## intermetallic PdCd<sub>3</sub> in Pm-3m, cubic, (111) surface plane, slab thickness = 4.8 Å
DFT (PBE) results
remark: doubtful: the k-mesh, or the interpolation on it, may be too coarse
density of states within about 0.2 eV of the Fermi energy: 0.359 states/eV per atom

## intermetallic CoPt<sub>2</sub>Ni in Pmmm, orthorhombic, (110) surface plane, slab thickness = 6.4 Å
PW91 results
density of states within about 0.2 eV of the Fermi energy: 1.280 states/eV per atom
near-E<sub>F</sub> spin polarization: -68.35 %
max. atomic spin moment m<sub>s</sub>: 2.031 Bohr magnetons

## ScTiN2 in Pmmn, (010) surface, 6.6 Å film
DFT-LDA results
density of states within about 0.2 eV of the Fermi energy: 0.301 states/eV per atom

## intermetallic Au<sub>3</sub>Cd in Pm-3m, cubic
MS2 results
density of states within about 0.2 eV of the Fermi energy: 0.316 states/eV per atom

## rutile vanadium dioxide, (100) surface plane, slab thickness = 6.8 Å
DFT (r2SCAN) results
density of states within about 0.2 eV of the Fermi energy: 0.800 states/eV per atom

## molybdenum
DFT (PBE) results
density of states within about 0.2 eV of the Fermi energy: 0.623 states/eV per atom
mean Fermi velocity ⟨v<sub>F</sub>⟩: 8.036 10⁵ m/s

## CrPtTe4 in P-3m1, (10-10) surface, 13.7 Å film
DFT (PBEsol) results
density of states within about 0.2 eV of the Fermi energy: 0.492 states/eV per atom
near-E<sub>F</sub> spin polarization: 18.42 %
max. atomic spin moment m<sub>s</sub>: 2.704 Bohr magnetons

## intermetallic Cu<sub>3</sub>Sn in P6<sub>3</sub>/mmc, hexagonal, (10-10) surface plane, slab thickness = 9.7 Å
DFT (PBE) results
density of states within about 0.2 eV of the Fermi energy: 0.385 states/eV per atom

## SnSi<sub>2</sub>CGe<sub>2</sub> in Imm2, orthorhombic, (100) surface plane, slab thickness = 5.8 Å
rev-vdW-DF2 results
density of states within about 0.2 eV of the Fermi energy: 0.298 states/eV per atom

## rock-salt GeC in Fm-3m, (001) surface, 8.7 Å film
DFT (PBEsol) results
remark: doubtful
density of states within about 0.2 eV of the Fermi energy: 0.421 states/eV per atom

## AgCuIn4 in I422, (100) surface, 13.5 Å film
DFT (PBEsol) results
remark: doubtful
density of states within about 0.2 eV of the Fermi energy: 0.416 states/eV per atom

## PdSn4 in Ccce
DFT (PBEsol) results
density of states within about 0.2 eV of the Fermi energy: 0.329 states/eV per atom

## ordered W<sub>0.5</sub>Mo<sub>0.5</sub>Si<sub>2</sub> in Cmmm, orthorhombic, (010) surface plane, slab thickness = 11.7 Å
DFT (r2SCAN) results
density of states within about 0.2 eV of the Fermi energy: 0.291 states/eV per atom

## Pb, (0001) film, about 15 Å thick, with Sn for the outermost Pb
DFT (r2SCAN) results
density of states within about 0.2 eV of the Fermi energy: 0.599 states/eV per atom

## Cs2Rb in Fmmm, (010) surface, 18.9 Å film
DFT (PBEsol) results
density of states within about 0.2 eV of the Fermi energy: 1.128 states/eV per atom

## ReSTe in R3m, sheet, 1 layer
DFT (PBE) results
density of states within about 0.2 eV of the Fermi energy: 0.763 states/eV per atom

## Cr<sub>2</sub>NCl in P3m1, trigonal
DFT (PBE) results
remark: doubtful
density of states within about 0.2 eV of the Fermi energy: 1.095 states/eV per atom
mean Fermi velocity ⟨v<sub>F</sub>⟩: 1.443 10⁵ m/s

## Ba2PdO3 in Immm, (100) surface, 7.7 Å film
DFT (PBEsol) results
density of states within about 0.2 eV of the Fermi energy: 0.206 states/eV per atom

## intermetallic Ag<sub>2</sub>CuIn in P3m1, trigonal, (11-20) surface plane, slab thickness = 4.5 Å
DFT (PBE) results
remark: doubtful
density of states within about 0.2 eV of the Fermi energy: 0.432 states/eV per atom

## L12 Ni<sub>3</sub>Ga, (111) surface plane, slab thickness = 8.1 Å
DFT (PBE) results
density of states within about 0.2 eV of the Fermi energy: 0.930 states/eV per atom
near-E<sub>F</sub> spin polarization: -43.05 %
max. atomic spin moment m<sub>s</sub>: 0.301 Bohr magnetons

## MgFe2O3, (001) film, about 13 Å thick
PBE+D2 results
density of states within about 0.2 eV of the Fermi energy: 0.510 states/eV per atom
near-E<sub>F</sub> spin polarization: -88.83 %
max. atomic spin moment m<sub>s</sub>: 3.356 Bohr magnetons

## intermetallic TaGa<sub>3</sub> in I4/mmm, tetragonal, (100) surface plane, slab thickness = 9.5 Å
DFT (PBE) results
density of states within about 0.2 eV of the Fermi energy: 0.429 states/eV per atom

## ordered Zr<sub>0.5</sub>Ti<sub>0.5</sub>N in P4/mmm, tetragonal, (110) surface plane, slab thickness = 8.9 Å
DFT (PBE) results
density of states within about 0.2 eV of the Fermi energy: 0.450 states/eV per atom

## hexagonal MnCoGe in P63/mmc, (11-20) surface, 4.1 Å film
DFT (PBEsol) results
density of states within about 0.2 eV of the Fermi energy: 0.868 states/eV per atom
near-E<sub>F</sub> spin polarization: -14.61 %
max. atomic spin moment m<sub>s</sub>: 3.133 Bohr magnetons